Simulation summary

r2SCAN+rVV10 predicts that a bilayer of H-MoSTe (Te-Mo-S from the bottom) on H-MoSTe (S-Mo-Te from the bottom) midway between AbA BaB and AbA CbC stacking (sites lettered from the bottom, anions in capitals) (remark: not checked against measurements) has an E − E(AbA BaB) of 32.97 meV per unit cell and a vertical distance between the nearest atomic planes of adjacent layers of 3.851 angstrom. r2SCAN+rVV10 predicts that a bilayer of H-WSTe (Te-W-S from the bottom) on H-WSTe (S-W-Te from the bottom) with its upper layer shifted 7/12 of the cell's long diagonal from AbA AcA stacking (sites lettered from the bottom, anions in capitals, AbA BaB is at 1/3) (remark: not checked against measurements) has an E − E(AbA BaB) of 43.12 meV per unit cell and a vertical distance between the nearest atomic planes of adjacent layers of 3.908 angstrom. r2SCAN+rVV10 gives a bilayer of H-WSeTe (Te-W-Se from the bottom) on H-WSeTe (Se-W-Te from the bottom) with its upper layer shifted 5/12 of the cell's long diagonal from AbA AcA stacking (sites lettered from the bottom, anions in capitals, AbA BaB is at 1/3) (remark: not checked against measurements) an E − E(AbA BaB) of 15.32 meV per unit cell and a vertical distance between the nearest atomic planes of adjacent layers of 3.680 angstrom.